Calculations on VN(100) deposited on SrTiO₃(100) with r2SCAN+rVV10 (remark: this method failed a lab check: work of separation) yield an ideal work of separation (W_sep) of 2.12 J m⁻².
Calculations on V₃S(110) deposited on Ga₂AsP(100) [zincblende (110)] with r2SCAN+rVV10 (remark: this method failed a lab check: work of separation) yield an ideal work of separation (W_sep) of 2.01 J m⁻².
Calculations on ScNi₂(100) deposited on cubic TaN(100) with r2SCAN+rVV10 yield an ideal work of separation (W_sep) of 3.10 J m⁻², a minimum interfacial distance of 1.85 angstrom and a ΔΦ (film relative to the substrate) of 0.70 eV.
Calculations on F-43m GaSb(110) on Cmcm Ta3N5(001) with r2SCAN+rVV10 yield an ideal work of separation (W_sep) of 0.68 J m⁻², a minimum interfacial distance of 1.96 angstrom and a dipole-induced potential shift at the interface of 0.38 eV.